DFT results

[HSE06] wurtzite GaN [#186], Cd_Ga-Mn_Ga pair, most stable geometry for each charge state (remark: not checked against measurements): charge-state transition level (0/-) referenced to the VBM = 1.33 eV, pressure coefficient of the energy separation from the VBM up to the (0/-1) level = 14 meV/GPa, pressure coefficient of EC − ε(0/-1) = 24 meV/GPa
[DD-RSH-CAM] GaAlSb2 [#115], point defect Sn_Sb, alloy with ordered site occupancies (remark: this method missed its lab check): maximum stable charge state, q_max = 0.00 e, lowest value of q among the stable charge states = -1 e
[HSE06] beta-Ga2O3 [C2/m], N on O's site next to a vacancy of O, on the O site with 3 Ga neighbours at a mean 1.91 Å and the O site with 4 Ga neighbours at a mean 2.01 Å, net spin 1 μB at charge 0 and 0 μB at charge -1, in a metastable form at charge -1 (remark: one charge is never the lowest (negative U); such barriers missed their lab check, and real ones can be far lower): classical thermal barrier for electron capture from the 1D configuration-coordinate model, starting charge state 0 = 0.01 eV, Marcus electron-capture barrier, q = 0 = 0.02 eV
[r2SCAN+rVV10] amorphous GeSe network, reaction Ge-Ge + H2 → Ge-H + H-Ge of one molecule with one Ge-Ge bond, at one 2.52 Å bond picked as typical, with the attacked Ge bonded to 4 Ge, and the leaving Ge to 2 Se and 2 Ge at angles of 85°, 114° and 120° to the bond, at the transition state (remark: a learned potential made the glass; other bonds change too; the highest of 3 saddles): magnitude of the imaginary frequency with all other glass atoms fixed = 30 cm-1, distance between the attacked and leaving Ge atoms = 2.63 angstrom, internuclear distance r between the target germanium and the molecule's hydrogen atom that attacks it = 2.52 angstrom, distance between the molecule's attacking and transferred hydrogen atoms = 0.82 angstrom, distance between the leaving Ge and the transferred H = 2.79 angstrom